Simulation summary

We ran r2SCAN ΔSCF on r2SCAN+rVV10 geometries on a surface Zn atom (bonded to 4 O, and to F of the adsorbate; 1.0 Å below the adsorbate-free surface's top heavy atom) beside reacted NF3 (split into NO (with O from the slab, on O) and 3 × F (on Zn)) on (0001) face of wurtzite-structure ZnO after hydroxylation, carrying 5.6 OH bridges per nm² (coverage 0.92 per nm²) (remark: its lab check passed, but had no case like this; the slab has an unscreened polarization field; other products may be lower) and found that its final-state contribution to the Zn 2p3/2 core-level shift relative to the substrate peak is 0.62 eV.